* gaseous SiMe2(OiPr), name: isopropoxodimethylsilicon: ωB97M-V without VV10//ωB97X-D3(BJ) net dipole moment 0.99 D
* Si, Zn–As complex (Zn_Si–As_Si), charge +1, spin 1, about C3v symmetry, nucleus: Si with 4 Si at 2.33 to 2.36 Å, 3.86 Å from the atom with the most spin, mean of 3 alike: PBEsol on HSE06 geometries (remark: the ground state is unsure; probably depends on the cell's size) Voronoi spin population of the atom 0.015 electrons
* Ca-doped, O-deficient tetragonal ZrO2 (P42/nmc) with Ca on 3.12% of cation sites and compensating vacancies on 1.56% of O sites, in-plane cell vectors of the polar phase's (001) plane scaled by 0% biaxial strain, own orientation of lowest energy, one special quasi-random Zr31CaO63 cell: DFT-LDA (remark: the same calculation in r2SCAN+rVV10 missed its lab check) direction-averaged clamped-strain static permittivity 43.5, static εzz at fixed strain, z along the film normal and the fourfold axis normal to z 55.0, smallest principal component of the clamped static dielectric tensor 20.8, intermediate principal value of the clamped static dielectric tensor 52.0, greatest principal value of the static relative permittivity tensor at zero strain change 57.7
* bare rutile SnO2(110), ordered monolayer of the thiol C18H38S (R-SH → RS* + H*, R = octadecyl, H* on a surface anion), 4.66 × 10¹⁴ molecules/cm², 2 per cell: rev-vdW-DF2 (remark: sensitive to the slab's thickness; the slab's gap closes, so charge may pass between its sides) number of gauche defects in the chains 0 per cell, avg. no. of bonds to substrate 1 per molecule, average S–Sn bond length (molecule–surface) 2.54 Å
* gaseous In(vinyl)2, name: divinylindium: binary-encounter-Bethe (BEB) theory on Hartree-Fock orbitals with an ωB97M-V threshold (remark: not checked against measurements) maximum total EI cross section 14.2 Å², electron energy at the peak of the ionisation cross section 70 eV
* cubic W [Im-3m], W self-interstitial, near-⟨1-22⟩ W-W split interstitial on the W site: PBEsol + dilute-defect thermodynamics with r²SCAN vibrations (remark: not checked against measurements) log10 of the equilibrium defect concentration per lattice site at 400 °C -71.2
* amorphous Si44N62H26 (a model of SiN:H at 20 at.% H concentration), reaction Si-N + HBr → Si-Br + H-N of one molecule with one Si-N bond, one representative bond, d(Si–N) = 1.74 Å, forming ∠Si–N–Si = 116° and 126°, attacked Si bound to 4 N, leaving N to 3 Si: r²SCAN+rVV10 (remark: this method missed its lab check on reaction energies; the glass is a bond-switching model; the molecule splits at another bond first) reaction energy relative to the gas-phase molecule and the pristine glass (negative = exothermic) 1.17 eV
* asymmetric 35.4° grain boundary (1 -4 1)/(-11 -4 5) (Σ27) in fcc Al: RPBE (remark: not checked against measurements) grain-boundary energy γGB 0.53 J/m²
* amorphous In-Ga-Zn oxide (In:Ga:Zn = 4:1:1), O atom (bonded to 3 In; 3.46 Å from the defect) at an O vacancy holding two H (charge 0; as two H on metals; the missing O was bonded to 4 In; nearest metals In at 2.2 Å, In at 2.2 Å, In at 2.2 Å, In at 2.3 Å and In at 3.7 Å): HSE06 on r²SCAN geometries (remark: such values missed their lab check; a learned potential made the glass; includes a lasting rearrangement of the glass) NQCC C_Q for ¹⁷O 4.99 MHz
* gas-phase reaction Ti(NMe2)3(StBu) → Ti(NMe2)3 + StBu: a collision-limit estimate on ωB97M(2)//PBE0-D3(BJ) (remark: not checked against measurements) maximum possible log10 k∞ at 200 °C, k∞ in s⁻¹ -18.4, maximum possible log10 k∞ at 300 °C, k∞ in s⁻¹ -11.7, maximum possible log10 k∞ at 400 °C, k∞ in s⁻¹ -7.0
* gas-phase reaction CH3CHCCCH2 → CH2CHCCCH2 + H: a collision-limit estimate on ωB97M-V//PBE0-D3(BJ) with Lindemann falloff (remark: not checked against measurements) decadic logarithm of the maximum rate coefficient in s⁻¹ at 300 °C in 100 Pa of N2 -12.8
* bare α-Al2O3(0001), recoil ejection of Al from the surface, momentum imparted along the outward normal to the topmost atom, Al, held to the surface by 3 Al-O bonds, 1.37 nm² surface cell at 0 K: PBEsol on r²SCAN geometries (remark: not checked against measurements) frozen-geometry removal energy E_rem of neutral Al 14.70 eV
* polar Pca2₁ HfO2 containing Ba on 3.12% of cation sites together with compensating O-site vacancies on 1.56% of O sites, +1% biaxially strained (111) film, disorder represented by a single Hf31BaO63 SQS, concerted polarization flip, polar and spacer layers exchanging roles: DFT-LDA (remark: not checked against measurements) energy offset of the reversed-polarization state from the starting state, without dopant migration 25.5 meV per formula unit, spontaneous polarization Ps (half the switched charge along c) 50.8 μC/cm²
* gas-phase dissociative electron attachment e⁻ + TiCpH → TiCp⁻ + H: ωB97M-V//ωB97X-D3(BJ) (remark: not checked against measurements; a ground state's spin is unsure) thermochemical onset at 0 K 2.72 eV
* CH3NC(CH3)NCH2 on the Ru/Si-terminated CsCl-type RuSi(110) surface: detailed balance with unit sticking on rev-vdW-DF2 (remark: this method missed its lab check on binding energies) log10 k_des (s⁻¹) at 200 °C -5.1, log10 k_des (s⁻¹) at 300 °C -0.9, log10 k_des (s⁻¹) at 400 °C 2.1
* cation-codoped polar orthorhombic Hf0.5Zr0.5O2 containing Lu (12.5% of cation sites) and Nb (12.5% of cation sites), fully relaxed Hf12Zr12Lu4Nb4O64 supercell, one special quasi-random structure: r2SCAN meta-GGA (remark: not checked against measurements) ⟨ε∞⟩ 5.00
* monoclinic (P21/c) Hf0.5Zr0.5O2 with Ba on 3.12% of the cation sites and compensating vacancies on 1.56% of the O sites, clamped to the polar phase's (111) plane at +3% biaxial strain, in its own lowest orientation, one quasi-random Zr16Hf15BaO63 cell: r²SCAN+rVV10 ECN of O 3.3, mean bond distance of O to its bonded neighbours 2.134 Å
* a shorted capacitor of polar (Pca21) ZrO2 (001) between RhAl(110) electrodes, 8 cation planes thick, CsCl-type RhAl strained to fit the film, abrupt single-domain model, polarization counted from cubic fluorite: PBEsol with a finer k-mesh on r²SCAN+rVV10 geometries (remark: the same calculation in r2SCAN+rVV10 missed its lab check; includes any change in the interface's bonding) electron barrier change ΔΦn upon polarization switching (away from the electrode minus toward it) -0.15 eV
* Si–N bond scission by NH4⁺/HF2⁻ in water for the Si(NH2)3-N(SiH3)2 cluster model of silicon nitride, 3 additional explicit water molecules, 1 M preassociated etchant, alternative associative pathway, not the lowest path found: LC-ωPBE-D3(BJ)/SMD//B3LYP-D4 (remark: this method missed its lab check; ωB97M-V's Si-N barriers are far below those from measured etch rates) activation free energy at 25 °C (largest rise from the reactants or any earlier minimum) 120.4 kJ mol⁻¹
* RuAl [Pm-3m], free-standing 1.04 nm thick (100) film, 7 atomic layers, both faces Al-terminated, with 5.6 H atoms/nm² adsorbed in an ordered layer on the top face: RPBE on rescaled r²SCAN geometries (remark: not checked against measurements) surface binding energy per adsorbed H atom with respect to ½ H2 (negative if favourable, not ZPE-corrected) 0.01 eV
* bcc W(110) / D513 Ni2Al3(11-20) junction, bottom-up sequence, lattice matching 9:2 (surface cells), largest strain 1.6%, in-plane rotation of close-packed rows 12° per successive crystal: r2SCAN meta-GGA (remark: this method missed its lab check; an idealized interface) Wad of the W/Ni2Al3 interface with W below 3.95 J/m²
* gas-phase reaction GeH3(SH) → GeH2 + H2S: transition-state theory on ωB97M(2)//PBE0-D3(BJ) (remark: not checked against measurements) log10(k∞/s⁻¹) at 200 °C -10.4, log10(k∞/s⁻¹) at 300 °C -6.2, log10(k∞/s⁻¹) at 400 °C -3.2
* polar o-HfO2 with 12.5% of the cations replaced by Ce, zero stress, single Hf28Ce4O64 SQS, homogeneous polarization switching via the tetragonal phase: r²SCAN+rVV10 average anion displacement during polarization switching, measured against the cations 0.540 Å, effective charge per anion over the polarisation reversal path -1.93 e
* otherwise H-covered Si0.75Ge0.25(001)-2×1, reaction SiHCl3(g) → SiHCl2* + Cl* (dissociative adsorption) at the two atoms of one dimer (bare Si and bare Si), 2.41 nm² cell: transition-state theory on rev-vdW-DF2//r²SCAN+rVV10 (remark: r2SCAN+rVV10 missed its lab check on barriers; one random arrangement of the alloy) log10 of the rate coefficient in s⁻¹ for crossing the barrier out of the adsorbed state at 800 °C 10.9, log10 of the rate coefficient in s⁻¹ for crossing the barrier out of the adsorbed state at 1000 °C 11.0
* amorphous 2:1:1 indium-gallium-zinc oxide, O atom (bonded to 2 In and 1 Ga at 1.86 to 2.18 Å), defect-free quenched configuration #3: r²SCAN with semicore states (remark: such values missed their lab check; a learned potential made the glass) NQCC C_Q for ¹⁷O -4.64 MHz
* decomposition of gaseous CHF2CH2⁻ (loosely associated fragments) into neutral CHF2CH and the H⁻ anion, parent molecule: 2,2-difluoroethyl radical: ωB97M-V//ωB97X-D3(BJ) (remark: not checked against measurements) dissociation energy D_0 5.86 eV
* AlN(10-10) (clean surface), adsorbed product of the step MoO2Cl2 → MoO2Cl* + Cl*, adsorbate coverage of 1.08 per nm²: r²SCAN on r²SCAN+rVV10 geometries (remark: the product may have lower forms) adsorption-induced vacuum level shift ΔE_vac (relative to the surface without adsorbate) 1.06 eV
* an extra H atom in amorphous MoN, in one cell, at the highest saddle of the easiest endless path, with nearby atoms N 1.39, Mo 1.91, Mo 1.91 Å away, without zero-point energy: r2SCAN meta-GGA (remark: not checked against measurements; an unconverged hop may be higher; for H in metallic glasses such barriers are mostly above the measured ones; a learned potential made the glass) permeability activation energy EΦ per atom referenced to H2(g) 0.83 eV, diffusion barrier 1.19 eV
* the aqueous cleavage of the Si-O bond of SiF3-OSi(CH3)3 (a cluster model of a silylated oxide or low-k film) by OH⁻, 3 further explicit waters, etchant at 1 mol/L, associative path: ωB97M-V/SMD//B3LYP-D4 (remark: this method missed its lab check) electronic energy of the fourth transition state (Si–O bond breaking) with respect to the isolated reactants -101.5 kJ mol⁻¹, electronic energy of the post-reaction complex with respect to the separated reactants -136.2 kJ mol⁻¹
* MoOI4(ads) → MoOI3(ads) + I(ads) on hexagonal MoSi2(10-11) (Si termination): harmonic transition-state theory on optB88-vdW//rev-vdW-DF2 (remark: the same calculation in rev-vdW-DF2 missed its lab check on barriers; the saddle has no imaginary mode on a rigid slab; the saddle is mainly another motion than the bond's breaking; further bonds break past the saddle) log10 kf(200 °C) in s⁻¹ 10.7, log10 kf(300 °C) in s⁻¹ 11.0, log10 kf(400 °C) in s⁻¹ 11.2, log10 of the reactive sticking probability at 300 °C 0.0
* amorphous 3:1:1 indium-gallium-zinc oxide, O atom (of those within 4 Å) whose 1s level changes most at an O vacancy (charge +2): r²SCAN with half a core hole (remark: such values missed their lab check; a learned potential made the glass; some sites aren't minima in HSE06; some sites include a lasting rearrangement of the glass) avg. O K-edge XAS ΔE_onset (16 sites, ref. same atom without defect) -0.17 eV, chemical shift of the O K absorption edge onset relative to the same atom with no defect (bottom of the range over 16 sites) -0.78 eV, defect-induced shift of the O K-edge XAS onset for the same atom (highest of 16 sites) 0.35 eV, spread (1 s.d.) of the X-ray absorption onset shift at the oxygen K edge among 16 sites 0.37 eV, O K-edge onset shift relative to the same atom without the defect, averaged over the 3 sites bonded to 2 In and 1 Ga -0.07 eV, shift of the onset of the O K-edge absorption (relative to the same atom without the defect, mean over the 3 sites where it's bonded to 3 In) -0.22 eV
* an isolated pair of neutral H and La atoms, lowest electronic state found, spin-unrestricted: scalar-relativistic r²SCAN number of unpaired electrons (nα − nβ) at r = 0.45 Å 0.00, number of unpaired electrons (nα − nβ) at r = 0.7 Å 0.00, number of unpaired electrons (nα − nβ) at r = 0.8 Å 0.00, number of unpaired electrons (nα − nβ) at r = 0.9 Å 0.00, number of unpaired electrons (nα − nβ) at r = 1 Å 0.00, number of unpaired electrons (nα − nβ) at r = 1.1 Å 0.00